* CdMg₃S₂Se₂ (P3m1, No. 156), P = 8 GPa: MACE-MPA-0 (machine-learned potential) volume 22.8 Å³/atom
* wurtzite gallium monophosphide (P6₃mc, No. 186): PBE+D3(BJ) mean electron mass 0.18 m_e; vs expt.: GaP (F-43m): electron mass = 0.34 m_e (300 K, optical)
* Ni₃Pb₂S₂ (R3̄m, No. 166): SCAN (remark: doubtful: it includes the strain energy of another functional's geometry) energy of formation -0.37 eV/atom
* TaWS₄ (P6̄m2, No. 187), -0.5% equibiaxial strain in (0001): PBE+D3(BJ) density of states within about 0.2 eV of the Fermi level 0.383 states/eV per atom